Computed values

HfZrCu$_2$ (P4mm, tetragonal) by DFT-r2SCAN => near-Fermi-level density of states (DOS, window half-width ≈ 0.2 eV) 0.549 states/eV per atom, average v$_F$ 4.938 10⁵ m/s
D022 NbNi$_3$, under uniaxial strain of +1% in the [110] direction by DFT-HSE06 (remark: without LO-TO splitting) => ω$_{max}$(Γ) 256 cm^-1
BaCaMg$_2$Au$_4$Sn$_2$ (C222, orthorhombic) by PET-MAD-S 1.6 (machine-learned potential) => formation energy from the elements -0.65 eV per atom
Sc2YN3 (Pmmn) by LMBJ => hole eff. mass (directional harmonic avg.) 0.407 m_0
ZnGa$_2$SiN$_4$ (I$\bar{4}$2m, tetragonal) by DFT-HSE06 => theoretical lowest direct band-gap energy E$_{dir}$ 3.981 eV
Li$_3$BiSe$_3$S (Cm, monoclinic) by evGW@r2SCAN => theoretical energy gap 2.31 eV
ZrS (Cmcm, orthorhombic) by DFT-HSE06 => theoretical energy gap 0.00 eV [lab value: ZrS (NaCl type, Fm-3m): band gap 0 eV (a metal, no gap)]
RbLiWO$_4$ (I$\bar{4}$, tetragonal) by DFT-HSE06 => theoretical energy gap 6.39 eV